How well do first-principles methods describe Y2Al (Pnma)?

Density
- calculated, PBEsol: 4.41 g/cm³
- calculated, r²SCAN: 4.24 g/cm³
- experiment: 4.344 g/cm³ (X-ray density)